crystal & case & method & remark & ¹⁷O quadrupolar coupling constant C_Q [MHz] \\
\hline
amorphous InGaZnO4 (cooled at 270 K/ps) & O atom (bonded to 2 In and 1 Ga; 3.17 Å from the defect) at an O vacancy holding one H (charge -1; as H on metal; the missing O was bonded to 2 In and 1 Ga; nearest metals In at 1.8 Å, Ga at 2.1 Å, In at 2.4 Å, In at 3.5 Å and Ga at 3.5 Å) & LAK on r²SCAN geometries & such values missed their lab check; a learned potential made the glass; it may ionize in a larger cell; metals trap two of the electrons, and in HSE06 such forms are almost never as stable as charge +1 & 4.22 \\